Computed values

Calculations on a two-dimensional (2D) nanosheet of ZrSSe with HSE06 yield an electron affinity (EA) of 4.96 eV.